Relaxed structures from a DFT study of Cr on Ga's site in GaAlSb2 (P-4m2)

They can include metastable forms and reference structures, such as a clean host or a free molecule. Learned potentials proposed many of the starting structures, and made any amorphous part.

A periodic cell (Al12CrGa11Sb24, charge +3), relaxed in DD-RSH-CAM:
48
Lattice="-4.3383 -8.6766 -6.1288 4.3383 -8.6766 6.1288 -8.6766 4.3383 6.1288" pbc="T T T"
Cr -4.515 -8.596 -5.947
Al -6.513 -6.531 -3.096
Sb -6.486 -8.702 -1.554
Sb -2.182 -13.005 -1.513
Sb -2.175 -8.698 -1.533
Sb -6.533 -4.352 -1.532
Sb -2.169 -4.341 -1.525
Ga -8.744 -4.373 -0.065
Ga -4.35 -12.995 0.006
Ga -4.334 -8.708 -0.016
Ga -4.353 -4.366 -0.04
Sb -8.66 -6.533 1.518
Sb -4.314 -6.521 1.535
Sb 0.007 -6.521 1.54
Sb -8.662 -2.192 1.502
Sb -4.326 -2.169 1.507
Sb 0.026 -2.24 1.5
Sb 0.044 -15.005 1.581
Sb -4.348 -10.855 1.586
Sb 0.026 -10.81 1.581
Al -10.821 -6.517 3.024
Al -6.487 -6.511 3.024
Al -6.498 -2.197 3.01
Al -2.15 -2.195 3.006
Al -6.517 -10.895 3.112
Al -2.162 -10.85 3.068
Al -2.157 -6.507 3.052
Al -10.792 -2.19 3.062
Sb -6.474 -8.672 4.578
Sb -2.176 -8.682 4.604
Sb 2.163 -8.665 4.559
Sb -6.508 -4.343 4.59
Sb -2.163 -4.34 4.598
Sb -6.493 -0.026 4.578
Sb -6.694 -13.015 4.731
Ga -4.335 -8.663 6.124
Ga 0.01 -8.653 6.103
Ga -8.656 -8.576 6.054
Ga -8.67 -4.336 6.106
Ga -4.339 -4.322 6.099
Ga -8.658 -0.06 6.084
Ga -4.321 -0.034 6.079
Sb -4.302 -6.498 7.662
Sb -0.029 -6.497 7.688
Sb -4.316 -2.179 7.681
Al -6.451 -6.524 9.174
Al -2.179 -6.464 9.236
Al -6.496 -2.118 9.159

A periodic cell (Al12CrGa11Sb24, charge +3, net moment 2 μB), relaxed in DD-RSH-CAM:
48
Lattice="-4.3383 -8.6766 -6.1288 4.3383 -8.6766 6.1288 -8.6766 4.3383 6.1288" pbc="T T T"
Cr -4.372 -8.626 -6.004
Al -6.54 -6.491 -3.06
Sb -2.187 -13.017 -1.526
Sb -6.49 -8.674 -1.539
Sb -2.167 -8.684 -1.531
Sb -6.526 -4.325 -1.514
Sb -2.172 -4.327 -1.532
Ga -4.326 -8.697 -0.021
Ga -4.34 -4.351 -0.031
Ga -8.709 -4.339 -0.025
Sb 0.001 -10.824 1.547
Sb -8.669 -6.514 1.521
Sb -4.327 -6.503 1.537
Sb 0.01 -6.527 1.548
Sb -8.671 -2.174 1.527
Sb -4.339 -2.168 1.507
Sb 0.006 -14.997 1.638
Sb -4.338 -10.842 1.559
Sb -0.005 -2.307 1.579
Al -10.819 -6.515 3.045
Al -6.496 -6.517 3.029
Al -2.162 -6.517 3.048
Al -6.493 -2.182 3.019
Al -2.202 -2.173 3.049
Al -6.51 -10.865 3.062
Al -2.162 -10.845 3.057
Al -10.801 -2.174 3.066
Sb -6.555 -13.023 4.614
Sb -6.495 -8.672 4.584
Sb -2.185 -8.673 4.603
Sb 2.177 -8.69 4.6
Sb -6.511 -4.334 4.586
Sb -2.174 -4.331 4.605
Sb -6.489 -0.016 4.572
Ga -4.341 -8.675 6.116
Ga -0.006 -8.671 6.095
Ga -8.665 -8.613 6.066
Ga -4.351 -4.358 6.1
Ga -8.666 -4.342 6.104
Ga -0.007 -4.338 6.12
Ga -8.656 -0.053 6.065
Ga -4.325 -0.02 6.089
Sb -4.333 -6.507 7.668
Sb -0.013 -6.509 7.662
Sb -4.331 -2.165 7.665
Al -6.496 -6.514 9.168
Al -2.175 -6.506 9.19
Al -6.49 -2.182 9.182

A periodic cell (Al12CrGa11Sb24, charge -3), relaxed in DD-RSH-CAM:
48
Lattice="-4.3383 -8.6766 -6.1288 4.3383 -8.6766 6.1288 -8.6766 4.3383 6.1288" pbc="T T T"
Al -6.478 -6.489 -3.054
Al -2.205 -10.866 -3.022
Al -2.196 -6.456 -3.027
Sb -2.116 -13.05 -1.539
Sb -6.5 -8.659 -1.529
Sb -2.165 -8.656 -1.542
Sb -6.444 -4.313 -1.521
Sb -2.084 -4.3 -1.519
Ga -4.302 -13.034 0
Ga -8.648 -8.679 0.039
Ga -4.324 -8.654 0.007
Ga -0.023 -8.67 0.018
Ga -8.637 -4.328 -0.024
Ga -4.258 -4.322 0.033
Ga 0.042 -13.087 0.089
Ga 0.072 -4.272 0.1
Sb -4.314 -10.827 1.494
Sb 0.002 -10.844 1.493
Sb -8.703 -6.487 1.539
Sb -4.35 -6.514 1.546
Sb -0.014 -6.517 1.513
Sb 0.008 -15.276 1.567
Sb -8.696 -2.186 1.552
Sb -4.34 -2.149 1.552
Sb 0.004 -2.072 1.568
Al -6.463 -10.842 3.044
Al -2.151 -10.83 3.058
Al 2.134 -10.824 3.079
Al 2.129 -6.554 3.087
Al -6.529 -6.535 3.082
Al -2.167 -6.543 3.079
Al -2.144 -2.158 3.081
Al -6.518 -2.142 3.083
Sb -6.43 -13.005 4.54
Sb -6.491 -8.696 4.597
Sb -2.163 -8.696 4.608
Sb 2.183 -8.696 4.616
Sb -2.168 -4.354 4.583
Sb -6.528 -4.338 4.589
Sb -6.469 0.024 4.594
Cr -8.607 -13.014 6.082
Ga 0.035 -8.694 6.117
Ga -4.342 -4.353 6.138
Ga -4.327 -8.682 6.162
Sb 0.025 -6.539 7.643
Sb -4.353 -6.503 7.686
Sb -4.35 -2.19 7.68
Al -2.134 -6.495 9.182

A periodic cell (Al12CrGa11Sb24, charge +3, net moment 2 μB), relaxed in DD-RSH-CAM:
48
Lattice="-4.3383 -8.6766 -6.1288 4.3383 -8.6766 6.1288 -8.6766 4.3383 6.1288" pbc="T T T"
Cr -4.292 -8.64 -6.047
Al -6.547 -6.501 -3.055
Sb -2.188 -13.016 -1.533
Sb -6.5 -8.678 -1.529
Sb -2.165 -8.684 -1.536
Sb -6.507 -4.333 -1.515
Sb -2.17 -4.334 -1.531
Ga -4.324 -8.681 -0.03
Ga -8.687 -4.338 -0.021
Ga -4.328 -4.349 -0.022
Sb -4.329 -10.832 1.547
Sb -8.68 -6.512 1.526
Sb -4.334 -6.504 1.547
Sb -8.679 -2.171 1.526
Sb -4.348 -2.171 1.521
Sb -0.012 -15.036 1.618
Sb 0.004 -10.831 1.557
Sb 0.005 -6.526 1.553
Sb -0.026 -2.271 1.563
Al -6.509 -10.832 3.036
Al -10.843 -6.514 3.036
Al -6.508 -6.511 3.038
Al -6.509 -2.181 3.03
Al -2.163 -10.844 3.063
Al -2.166 -6.515 3.054
Al -10.818 -2.175 3.056
Al -2.205 -2.173 3.054
Sb -6.475 -13.016 4.542
Sb -6.501 -8.669 4.592
Sb -2.175 -8.676 4.608
Sb 2.211 -8.69 4.632
Sb -6.52 -4.334 4.597
Sb -2.179 -4.331 4.611
Sb -6.502 -0.014 4.581
Ga -4.338 -8.673 6.111
Ga 0.009 -8.68 6.1
Ga -8.675 -8.622 6.075
Ga -4.354 -4.354 6.104
Ga -8.675 -4.345 6.115
Ga -0.007 -4.334 6.116
Ga -8.663 -0.048 6.083
Ga -4.338 -0.016 6.096
Sb -4.349 -6.51 7.669
Sb -0.007 -6.511 7.655
Sb -4.347 -2.166 7.669
Al -6.499 -6.503 9.187
Al -2.179 -6.526 9.167
Al -6.503 -2.195 9.195

A periodic cell (Al12CrGa11Sb24, charge -3, net moment 4 μB), relaxed in DD-RSH-CAM:
48
Lattice="-4.3383 -8.6766 -6.1288 4.3383 -8.6766 6.1288 -8.6766 4.3383 6.1288" pbc="T T T"
Al -2.207 -10.897 -3.052
Al -6.477 -6.474 -3.059
Al -2.199 -6.438 -3.042
Sb -2.175 -8.669 -1.588
Sb -2.136 -13.061 -1.543
Sb -6.514 -8.669 -1.549
Sb -6.459 -4.312 -1.522
Sb -2.1 -4.289 -1.521
Ga -4.311 -13.038 0
Ga -8.656 -8.677 0.032
Ga -4.33 -8.658 -0.03
Ga -0.034 -8.676 -0.026
Ga -8.661 -4.32 -0.04
Ga -4.272 -4.313 0.021
Ga -0.001 -13.074 0.074
Ga 0.044 -4.289 0.084
Sb -4.332 -10.815 1.483
Sb -0.035 -10.836 1.486
Sb -8.698 -6.487 1.535
Sb -4.362 -6.52 1.524
Sb -0.038 -6.528 1.498
Sb -8.697 -2.175 1.549
Sb -4.334 -2.136 1.544
Sb 0.007 -15.218 1.572
Sb -0.003 -2.134 1.564
Al -6.469 -10.856 3.045
Al 2.111 -10.827 3.044
Al -2.18 -10.835 3.053
Al 2.108 -6.553 3.055
Al -6.53 -6.534 3.071
Al -2.189 -6.527 3.061
Al -2.141 -2.19 3.076
Al -6.512 -2.136 3.068
Sb -6.443 -13.01 4.527
Sb 2.131 -8.697 4.545
Sb -6.527 -8.697 4.596
Sb -2.214 -8.684 4.594
Sb -2.183 -4.362 4.595
Sb -6.516 -4.335 4.576
Sb -6.488 0.019 4.604
Ga 0.002 -8.697 6.067
Ga -4.364 -8.681 6.154
Ga -4.345 -4.356 6.151
Sb 0.028 -6.559 7.631
Sb -4.347 -6.52 7.69
Sb -4.354 -2.178 7.679
Al -2.116 -6.494 9.18
Cr -4.317 -4.334 12.185
